DFT results

## C₁₄H₁₂CoN₄ (C2/c)
r2SCAN+rVV10 results
n-type DOS effective mass: 17 m₀
300 K effective density of conduction-band states N_C: 1.7e+21 per cm³
CB1–CB2 separation within the CBM spin channel: 0.14 eV
effective mass of holes: 2.1 m₀
hole DOS effective mass: 2.8 m₀
valence band effective density of states N_v at 300 K: 1.2e+20 per cm³

## Cs3Tl3GeBr8 (R-3m)
r2SCAN+rVV10 results
n-type DOS effective mass: 1.3 m₀
300 K effective density of conduction-band states N_C: 3.9e+19 per cm³
energy offset of the second conduction band from the first: 0.48 eV
effective mass of holes: 11 m₀
hole DOS effective mass: 13 m₀
valence band effective density of states N_v at 300 K: 1.2e+21 per cm³

## Cs₂CaBr₄ (I4/mmm)
r2SCAN+rVV10 results
n-type DOS effective mass: 0.39 m₀
300 K effective density of conduction-band states N_C: 6e+18 per cm³
energy offset of the second conduction band from the first: 0.16 eV
effective mass of holes: 5.5 m₀
hole DOS effective mass: 6.7 m₀
valence band effective density of states N_v at 300 K: 4.3e+20 per cm³

## RbNaPaS₃ (P2₁/m)
r2SCAN+rVV10 results
n-type DOS effective mass: 9.7 m₀
300 K effective density of conduction-band states N_C: 7.6e+20 per cm³
CB1–CB2 separation within the CBM spin channel: 0.00 eV
energy of the opposite-spin conduction band minimum above the CBM: 0.26 eV
effective mass of holes: 17 m₀
hole DOS effective mass: 13 m₀

## Li₃PaGe₂Se₆ (C2/m)
r2SCAN results
n-type DOS effective mass: 17 m₀
300 K effective density of conduction-band states N_C: 1.7e+21 per cm³
energy offset of the second conduction band from the first: 0.05 eV
effective mass of holes: 0.54 m₀
hole DOS effective mass: 1.2 m₀
valence band effective density of states N_v at 300 K: 3.3e+19 per cm³

## RbTlCu2Br4 (I222)
r2SCAN+rVV10 results
n-type DOS effective mass: 4.3 m₀
300 K effective density of conduction-band states N_C: 2.2e+20 per cm³
energy offset of the second conduction band from the first: 1.03 eV
effective mass of holes: 2.5 m₀
hole DOS effective mass: 2.5 m₀
valence band effective density of states N_v at 300 K: 9.9e+19 per cm³

## NiTi(PO₄)₂ (P2₁/m)
r2SCAN+U results
n-type DOS effective mass: 14 m₀
300 K effective density of conduction-band states N_C: 1.3e+21 per cm³
CB1–CB2 separation within the CBM spin channel: 0.00 eV
effective mass of holes: 8.6 m₀
hole DOS effective mass: 7.8 m₀
valence band effective density of states N_v at 300 K: 5.5e+20 per cm³

## Nd₃BeCrS₇ (P6₃)
r2SCAN results
n-type DOS effective mass: 5.3 m₀
300 K effective density of conduction-band states N_C: 3e+20 per cm³
CB1–CB2 separation within the CBM spin channel: 0.00 eV
effective mass of holes: 1.0 m₀
hole DOS effective mass: 1.1 m₀
valence band effective density of states N_v at 300 K: 2.8e+19 per cm³

## Na₂CuGaF₇ (C2/c)
r2SCAN results
n-type DOS effective mass: 13 m₀
300 K effective density of conduction-band states N_C: 1.1e+21 per cm³
CB1–CB2 separation within the CBM spin channel: 0.00 eV
effective mass of holes: 31 m₀
hole DOS effective mass: 10 m₀
valence band effective density of states N_v at 300 K: 8.3e+20 per cm³

## Y₂OS₂ (P2₁/c)
r2SCAN results
n-type DOS effective mass: 5.3 m₀
300 K effective density of conduction-band states N_C: 3e+20 per cm³
energy offset of the second conduction band from the first: 0.00 eV
effective mass of holes: 1.2 m₀
hole DOS effective mass: 1.4 m₀
valence band effective density of states N_v at 300 K: 4.3e+19 per cm³

## CaMnF₆ (Fm-3m)
r2SCAN+U results
n-type DOS effective mass: 9.0 m₀
300 K effective density of conduction-band states N_C: 6.8e+20 per cm³
CB1–CB2 separation within the CBM spin channel: 0.00 eV
effective mass of holes: 5.9 m₀
hole DOS effective mass: 7.4 m₀
valence band effective density of states N_v at 300 K: 5e+20 per cm³

## Cd₃Se₂S (Cc)
r2SCAN+rVV10 results
n-type DOS effective mass: 0.11 m₀
300 K effective density of conduction-band states N_C: 9.6e+17 per cm³
energy offset of the second conduction band from the first: 1.73 eV
effective mass of holes: 0.81 m₀
hole DOS effective mass: 1.6 m₀
valence band effective density of states N_v at 300 K: 5.2e+19 per cm³

## SrNiTi(PO4)3 (R3)
r2SCAN+U results
n-type DOS effective mass: 8.0 m₀
300 K effective density of conduction-band states N_C: 5.7e+20 per cm³
CB1–CB2 separation within the CBM spin channel: 0.00 eV
energy of the opposite-spin conduction band minimum above the CBM: 2.26 eV
effective mass of holes: 3.0 m₀
hole DOS effective mass: 6.4 m₀

## FeRhF6 (R-3)
r2SCAN+U results
n-type DOS effective mass: 5.0 m₀
300 K effective density of conduction-band states N_C: 2.8e+20 per cm³
CB1–CB2 separation within the CBM spin channel: 0.00 eV
energy of the opposite-spin conduction band minimum above the CBM: 0.98 eV
effective mass of holes: 8.6 m₀
hole DOS effective mass: 17 m₀

## SrTiSi₃O₉ (P-6c2)
r2SCAN results
n-type DOS effective mass: 8.0 m₀
300 K effective density of conduction-band states N_C: 5.6e+20 per cm³
energy offset of the second conduction band from the first: 0.02 eV
effective mass of holes: 2.8 m₀
hole DOS effective mass: 7.2 m₀
valence band effective density of states N_v at 300 K: 4.8e+20 per cm³

## C₄H₆S₃ (P2₁/c)
r2SCAN+rVV10 results
n-type DOS effective mass: 6.1 m₀
300 K effective density of conduction-band states N_C: 3.8e+20 per cm³
energy offset of the second conduction band from the first: 0.00 eV
effective mass of holes: 7.9 m₀
hole DOS effective mass: 11 m₀
valence band effective density of states N_v at 300 K: 9.5e+20 per cm³

## Cs₃RbCu₂As₂ (Pm)
r2SCAN+rVV10 results
n-type DOS effective mass: 0.41 m₀
300 K effective density of conduction-band states N_C: 6.6e+18 per cm³
energy offset of the second conduction band from the first: 0.58 eV
effective mass of holes: 1.6 m₀
hole DOS effective mass: 1.5 m₀
valence band effective density of states N_v at 300 K: 4.7e+19 per cm³

## GaCrV₂O₆ (R3)
r2SCAN+U results
n-type DOS effective mass: 2.3 m₀
300 K effective density of conduction-band states N_C: 9e+19 per cm³
CB1–CB2 separation within the CBM spin channel: 0.26 eV
energy of the opposite-spin conduction band minimum above the CBM: 1.06 eV
effective mass of holes: 6.5 m₀
hole DOS effective mass: 8.5 m₀

## V₂O₃(SO₄)₂ (P2₁/c)
r2SCAN results
n-type DOS effective mass: 12 m₀
300 K effective density of conduction-band states N_C: 1.1e+21 per cm³
energy offset of the second conduction band from the first: 0.00 eV
effective mass of holes: 9.2 m₀
hole DOS effective mass: 9.0 m₀
valence band effective density of states N_v at 300 K: 6.7e+20 per cm³

## C₄H₁₂Cl₃N₄O₂Rh (P-1)
r2SCAN+rVV10 results
n-type DOS effective mass: 8.7 m₀
300 K effective density of conduction-band states N_C: 6.5e+20 per cm³
energy offset of the second conduction band from the first: 0.06 eV
effective mass of holes: 7.2 m₀
hole DOS effective mass: 6.7 m₀
valence band effective density of states N_v at 300 K: 4.4e+20 per cm³

## Rb₃PrNd₂Te₆ (C2/m)
r2SCAN+rVV10 results
n-type DOS effective mass: 1.3 m₀
300 K effective density of conduction-band states N_C: 3.7e+19 per cm³
energy offset of the second conduction band from the first: 0.21 eV
effective mass of holes: 0.55 m₀
hole DOS effective mass: 1.1 m₀
valence band effective density of states N_v at 300 K: 2.8e+19 per cm³

## CsSc(CO₃)₂ (C2/c)
r2SCAN results
n-type DOS effective mass: 1.2 m₀
300 K effective density of conduction-band states N_C: 3.2e+19 per cm³
energy offset of the second conduction band from the first: 0.17 eV
effective mass of holes: 4.9 m₀
hole DOS effective mass: 7.4 m₀
valence band effective density of states N_v at 300 K: 5e+20 per cm³

## Rb2HgNiF6 (Fm-3m)
r2SCAN+U results
n-type DOS effective mass: 0.54 m₀
300 K effective density of conduction-band states N_C: 9.9e+18 per cm³
CB1–CB2 separation within the CBM spin channel: 0.94 eV
effective mass of holes: 0.99 m₀
hole DOS effective mass: 2.2 m₀
valence band effective density of states N_v at 300 K: 8.2e+19 per cm³

## MnSn4Se5 (I4)
r2SCAN+rVV10 results
n-type DOS effective mass: 0.61 m₀
300 K effective density of conduction-band states N_C: 1.2e+19 per cm³
CB1–CB2 separation within the CBM spin channel: 0.44 eV
effective mass of holes: 0.28 m₀
hole DOS effective mass: 1.5 m₀
valence band effective density of states N_v at 300 K: 4.5e+19 per cm³

## Rb₃CmO₄ (P2/c)
r2SCAN results
n-type DOS effective mass: 2.3 m₀
300 K effective density of conduction-band states N_C: 8.9e+19 per cm³
CB1–CB2 separation within the CBM spin channel: 0.04 eV
energy of the opposite-spin conduction band minimum above the CBM: 1.98 eV
effective mass of holes: 2.6 m₀
hole DOS effective mass: 2.9 m₀

## Bi₂SF₄ (P4₂/mnm)
r2SCAN results
n-type DOS effective mass: 0.20 m₀
300 K effective density of conduction-band states N_C: 2.2e+18 per cm³
energy offset of the second conduction band from the first: 0.46 eV
effective mass of holes: 0.43 m₀
hole DOS effective mass: 1.5 m₀
valence band effective density of states N_v at 300 K: 4.7e+19 per cm³

## La₂MgO₄ (I4/mmm)
r2SCAN results
n-type DOS effective mass: 0.58 m₀
300 K effective density of conduction-band states N_C: 1.1e+19 per cm³
energy offset of the second conduction band from the first: 1.37 eV
effective mass of holes: 2.0 m₀
hole DOS effective mass: 6.6 m₀
valence band effective density of states N_v at 300 K: 4.2e+20 per cm³

## NiSO₄ (Cmcm)
r2SCAN+U results
n-type DOS effective mass: 13 m₀
300 K effective density of conduction-band states N_C: 1.1e+21 per cm³
CB1–CB2 separation within the CBM spin channel: 0.00 eV
effective mass of holes: 1.8 m₀
hole DOS effective mass: 1.8 m₀
valence band effective density of states N_v at 300 K: 6e+19 per cm³

## SrCu₂Se₂ (P-3m1)
r2SCAN results
n-type DOS effective mass: 0.14 m₀
300 K effective density of conduction-band states N_C: 1.3e+18 per cm³
energy offset of the second conduction band from the first: 0.76 eV
effective mass of holes: 0.62 m₀
hole DOS effective mass: 1.1 m₀
valence band effective density of states N_v at 300 K: 3e+19 per cm³

## RbAsIF₃ (P-1)
r2SCAN results
n-type DOS effective mass: 3.1 m₀
300 K effective density of conduction-band states N_C: 1.4e+20 per cm³
energy offset of the second conduction band from the first: 0.00 eV
effective mass of holes: 5.5 m₀
hole DOS effective mass: 8.2 m₀
valence band effective density of states N_v at 300 K: 5.9e+20 per cm³

## RbAgCdTe2 (I-4m2)
r2SCAN+rVV10 results
n-type DOS effective mass: 0.18 m₀
300 K effective density of conduction-band states N_C: 1.9e+18 per cm³
energy offset of the second conduction band from the first: 1.30 eV
effective mass of holes: 1.0 m₀
hole DOS effective mass: 4.7 m₀
valence band effective density of states N_v at 300 K: 2.6e+20 per cm³

## Sr6Br5Cl7 (Amm2)
r2SCAN+rVV10 results
n-type DOS effective mass: 0.43 m₀
300 K effective density of conduction-band states N_C: 7e+18 per cm³
energy offset of the second conduction band from the first: 0.40 eV
effective mass of holes: 3.9 m₀
hole DOS effective mass: 3.1 m₀
valence band effective density of states N_v at 300 K: 1.4e+20 per cm³